compound, symmetry, theory, remark, enthalpy of mixing ΔH_mix from the Pmmn end members NbNiPt and TaNiPt [meV per atom]
TaNbNi2Pt2, Pmm2, MS-PBEl, doubtful: it includes the strain energy of another functional's geometry, 1.378